Within r²SCAN, monoclinic La₂O₂(O₂) [C2/m] (at 300 K) is found to have a frequency at 50% cumulative lattice thermal conductivity for 100 nm grains of 91 cm⁻¹ and a frequency at 90% cumulative lattice thermal conductivity for 100 nm grains of 191 cm⁻¹.

Within r²SCAN, trigonal Cs₂PtC₂ [P3̄m1] (at 600 K) is found to have a frequency at 50% cumulative lattice thermal conductivity for 100 nm grains of 120 cm⁻¹ and a frequency at 90% cumulative lattice thermal conductivity for 100 nm grains of 433 cm⁻¹.

Within r²SCAN, orthorhombic FeAsP [Pmn2₁] (at 600 K) is found to have a frequency at 50% cumulative lattice thermal conductivity for 100 nm grains of 155 cm⁻¹ and a frequency at 90% cumulative lattice thermal conductivity for 100 nm grains of 298 cm⁻¹.

okayamalite (Ca₂SiB₂O₇) (at 600 K) was studied in r²SCAN, where its frequency at 50% cumulative lattice thermal conductivity for 100 nm grains equals 118 cm⁻¹ and its frequency at 90% cumulative lattice thermal conductivity for 100 nm grains equals 373 cm⁻¹.

orthorhombic MgB₂O₄ [Pbcn] (at 600 K) was studied in r²SCAN, where its frequency at 50% cumulative lattice thermal conductivity for 100 nm grains equals 348 cm⁻¹ and its frequency at 90% cumulative lattice thermal conductivity for 100 nm grains equals 930 cm⁻¹.

Within r2SCAN+U+rVV10, high-temperature monoclinic CrI₃ (at 600 K) is found to have a frequency at 50% cumulative lattice thermal conductivity for 100 nm grains of 36 cm⁻¹ and a frequency at 90% cumulative lattice thermal conductivity for 100 nm grains of 85 cm⁻¹.

Within r2SCAN+rVV10, monoclinic PdSiSeS₂ [C2/m] (at 600 K) is found to have a frequency at 50% cumulative lattice thermal conductivity for 100 nm grains of 71 cm⁻¹ and a frequency at 90% cumulative lattice thermal conductivity for 100 nm grains of 182 cm⁻¹.

monoclinic CaSn₂F₆ [C2/c] (at 300 K) was studied in r²SCAN, where its frequency at 50% cumulative lattice thermal conductivity for 100 nm grains equals 41 cm⁻¹ and its frequency at 90% cumulative lattice thermal conductivity for 100 nm grains equals 179 cm⁻¹.

Within r2SCAN+U, La2CoAlO6 [R-3] (at 300 K) is found to have a frequency at 50% cumulative lattice thermal conductivity for 100 nm grains of 134 cm⁻¹ and a frequency at 90% cumulative lattice thermal conductivity for 100 nm grains of 380 cm⁻¹.

Within r2SCAN+rVV10, monoclinic Ba₄GeI₄ [C2/m] (at 300 K) is found to have a frequency at 50% cumulative lattice thermal conductivity for 100 nm grains of 27 cm⁻¹ and a frequency at 90% cumulative lattice thermal conductivity for 100 nm grains of 90 cm⁻¹.

In3AsSe3 [Cm] (at 600 K) was studied in r2SCAN+rVV10, where its frequency at 50% cumulative lattice thermal conductivity for 100 nm grains equals 42 cm⁻¹ and its frequency at 90% cumulative lattice thermal conductivity for 100 nm grains equals 79 cm⁻¹.

Within r²SCAN, tetragonal BaSm₂PdO₅ [P4/mbm] (at 300 K) is found to have a frequency at 50% cumulative lattice thermal conductivity for 100 nm grains of 81 cm⁻¹ and a frequency at 90% cumulative lattice thermal conductivity for 100 nm grains of 321 cm⁻¹.

tetragonal spinel LiZnNbO4 [P4322] (at 300 K) was studied in r²SCAN, where its frequency at 50% cumulative lattice thermal conductivity for 100 nm grains equals 63 cm⁻¹ and its frequency at 90% cumulative lattice thermal conductivity for 100 nm grains equals 134 cm⁻¹.

monoclinic Pd₂SnO₆ [C2/m] (at 300 K) was studied in r2SCAN+rVV10, where its frequency at 50% cumulative lattice thermal conductivity for 100 nm grains equals 151 cm⁻¹ and its frequency at 90% cumulative lattice thermal conductivity for 100 nm grains equals 256 cm⁻¹.

monoclinic BaNi₂S₄ [P2₁/m] (at 600 K) was studied in r²SCAN, where its frequency at 50% cumulative lattice thermal conductivity for 100 nm grains equals 57 cm⁻¹ and its frequency at 90% cumulative lattice thermal conductivity for 100 nm grains equals 203 cm⁻¹.

Within r2SCAN+rVV10, Mn(SeO4)2 [C2/m] (at 300 K) is found to have a frequency at 50% cumulative lattice thermal conductivity for 100 nm grains of 84 cm⁻¹ and a frequency at 90% cumulative lattice thermal conductivity for 100 nm grains of 457 cm⁻¹.

Within r²SCAN, orthorhombic InGa₂N₃ [Cmc2₁] (at 600 K) is found to have a frequency at 50% cumulative lattice thermal conductivity for 100 nm grains of 123 cm⁻¹ and a frequency at 90% cumulative lattice thermal conductivity for 100 nm grains of 229 cm⁻¹.

Within r2SCAN+rVV10, tetragonal RbKCa₂Sb₂ [P4mm] (at 300 K) is found to have a frequency at 50% cumulative lattice thermal conductivity for 100 nm grains of 46 cm⁻¹ and a frequency at 90% cumulative lattice thermal conductivity for 100 nm grains of 195 cm⁻¹.

Within r2SCAN+rVV10, Zr2TeS3 [C2/m] (at 600 K) is found to have a frequency at 50% cumulative lattice thermal conductivity for 100 nm grains of 49 cm⁻¹ and a frequency at 90% cumulative lattice thermal conductivity for 100 nm grains of 125 cm⁻¹.

Within r²SCAN, MgInCr4Se8 [F-43m] (at 600 K) is found to have a frequency at 50% cumulative lattice thermal conductivity for 100 nm grains of 49 cm⁻¹ and a frequency at 90% cumulative lattice thermal conductivity for 100 nm grains of 110 cm⁻¹.

tetragonal Ca₃BN₃ [P4/mmm] (at 300 K) was studied in r²SCAN, where its frequency at 50% cumulative lattice thermal conductivity for 100 nm grains equals 138 cm⁻¹ and its frequency at 90% cumulative lattice thermal conductivity for 100 nm grains equals 276 cm⁻¹.

monoclinic Al₂VCl₈ [C2/c] (at 300 K) was studied in r2SCAN+U+rVV10, where its frequency at 50% cumulative lattice thermal conductivity for 100 nm grains equals 38 cm⁻¹ and its frequency at 90% cumulative lattice thermal conductivity for 100 nm grains equals 188 cm⁻¹.

Within r²SCAN, scheelite LuVO₄ (at 600 K) is found to have a frequency at 50% cumulative lattice thermal conductivity for 100 nm grains of 78 cm⁻¹ and a frequency at 90% cumulative lattice thermal conductivity for 100 nm grains of 373 cm⁻¹.

SrMoN3 [P1] (at 300 K) was studied in r²SCAN, where its frequency at 50% cumulative lattice thermal conductivity for 100 nm grains equals 80 cm⁻¹ and its frequency at 90% cumulative lattice thermal conductivity for 100 nm grains equals 188 cm⁻¹.

triclinic BaSi₇P₁₀ [P1] (at 600 K) was studied in r²SCAN, where its frequency at 50% cumulative lattice thermal conductivity for 100 nm grains equals 87 cm⁻¹ and its frequency at 90% cumulative lattice thermal conductivity for 100 nm grains equals 225 cm⁻¹.

orthorhombic AgCrHfS₄ [Imma] (at 600 K) was studied in r²SCAN, where its frequency at 50% cumulative lattice thermal conductivity for 100 nm grains equals 42 cm⁻¹ and its frequency at 90% cumulative lattice thermal conductivity for 100 nm grains equals 191 cm⁻¹.

Within r2SCAN+rVV10, monoclinic Cu₂CdGeTe₂Se₂ [C2] (at 300 K) is found to have a frequency at 50% cumulative lattice thermal conductivity for 100 nm grains of 38 cm⁻¹ and a frequency at 90% cumulative lattice thermal conductivity for 100 nm grains of 96 cm⁻¹.

tetragonal ZrGeO₄ [I4₁/amd] (at 300 K) was studied in r²SCAN, where its frequency at 50% cumulative lattice thermal conductivity for 100 nm grains equals 120 cm⁻¹ and its frequency at 90% cumulative lattice thermal conductivity for 100 nm grains equals 270 cm⁻¹.

orthorhombic Ba₃In₂MoO₉ [Immm] (at 300 K) was studied in r²SCAN, where its frequency at 50% cumulative lattice thermal conductivity for 100 nm grains equals 74 cm⁻¹ and its frequency at 90% cumulative lattice thermal conductivity for 100 nm grains equals 233 cm⁻¹.

Within r²SCAN, monoclinic MgMnMo₂N₄ [P2/c] (at 600 K) is found to have a frequency at 50% cumulative lattice thermal conductivity for 100 nm grains of 203 cm⁻¹ and a frequency at 90% cumulative lattice thermal conductivity for 100 nm grains of 325 cm⁻¹.

Within r2SCAN+rVV10, monoclinic K₃BAs₂ [C2/c] (at 300 K) is found to have a frequency at 50% cumulative lattice thermal conductivity for 100 nm grains of 34 cm⁻¹ and a frequency at 90% cumulative lattice thermal conductivity for 100 nm grains of 87 cm⁻¹.

Within r²SCAN, orthorhombic Ca₂Ge [Pnma] (at 600 K) is found to have a frequency at 50% cumulative lattice thermal conductivity for 100 nm grains of 59 cm⁻¹ and a frequency at 90% cumulative lattice thermal conductivity for 100 nm grains of 154 cm⁻¹.